alpha-quartz SiO2 (P3221), N on O's site, charge 0, spin 1/2, about C1 symmetry, nucleus: O with 2 Si at 1.61 to 1.62 Å, 2.74 Å from the atom with the most spin | r²SCAN on HSE06 geometries | CQ(¹⁷O): -4.98 MHz | ∫(ρ↑ − ρ↓) dV over the atom's Voronoi cell: 0.011 electrons
monoclinic hafnia (P2_1/c, #14), Fe(i), charge +1, spin 3/2, about Ci symmetry, nucleus: O with 4 Hf at 2.16 to 2.26 Å, 3.11 Å from the atom with the most spin, mean of 2 alike | HSE06 (remark: the sign means little, as η is near 1) | CQ(¹⁷O): 0.56 MHz | EFG asymmetry parameter η: 0.92
alpha-Al2O3 (R-3c), Sb on Al's site, charge +1, spin 1/2, about C3 symmetry, nucleus: O with 4 Al at 1.84 to 2.00 Å, 4.2 Å from the atom with the most spin, mean of 3 alike | DD-PBE0 on HSE06 geometries (remark: this charge is never the stable one; the sign means little, as η is near 1) | CQ(¹⁷O): 2.13 MHz